{"formula": "single H trapped at an O vacancy in amorphous In–Ga–O with an In:Ga cation ratio of 1:5", "case": "24 electron-trapping sites sampled, Fermi level at the CBM", "xc": "HISS", "remark": "a learned potential made the glass; not checked against measurements", "fraction of sites with thermodynamically stable charge state +1 [%]": 54, "fraction of sites with thermodynamically stable charge state -1 [%]": 46}
{"formula": "an O vacancy holding one H in amorphous In-Ga-Zn oxide (In:Ga:Zn = 1:1:2)", "case": "24 sampled sites that can trap electrons, Fermi level at the conduction band minimum", "xc": "DD-PBE0", "remark": "a learned potential made the glass; not checked against measurements", "fraction of sites with thermodynamically stable charge state +1 [%]": 71, "fraction of sites with thermodynamically stable charge state -1 [%]": 29}
{"formula": "interstitial H in amorphous In-Ga-Zn oxide (In:Ga:Zn = 4:1:1)", "case": "28 sampled sites that can trap electrons, Fermi level at the conduction band minimum", "xc": "HISS", "remark": "a learned potential made the glass", "fraction of sites with thermodynamically stable charge state +1 [%]": 100}
{"formula": "a-Ga-Zn-O (Ga:Zn = 5:1) containing an H_i defect", "case": "32 electron-trapping sites sampled, Fermi level at the CBM", "xc": "HSE06 (relaxed in HSE06)", "remark": "a learned potential made the glass", "fraction of sites with thermodynamically stable charge state +1 [%]": 81, "fraction of sites with thermodynamically stable charge state -1 [%]": 19}
{"formula": "a-In-Ga-O (In:Ga = 1:2) containing an H_i defect", "case": "32 electron-trapping sites sampled, Fermi level at the CBM", "xc": "r²SCAN", "remark": "a learned potential made the glass", "fraction of sites with thermodynamically stable charge state +1 [%]": 100}
{"formula": "O vacancy occupied by a single H atom in amorphous In-Ga-Zn-O (In:Ga:Zn = 1:1:4)", "case": "18 electron-trapping sites sampled, Fermi level at the CBM", "xc": "HSE06 (relaxed in HSE06)", "remark": "a learned potential made the glass; not checked against measurements", "fraction of sites with thermodynamically stable charge state +1 [%]": 100}
{"formula": "interstitial H in amorphous In-Ga-Zn oxide (In:Ga:Zn = 4:2:3)", "case": "24 sampled sites that can trap electrons, Fermi level at the conduction band minimum", "xc": "r²SCAN", "remark": "a learned potential made the glass", "fraction of sites with thermodynamically stable charge state +1 [%]": 100}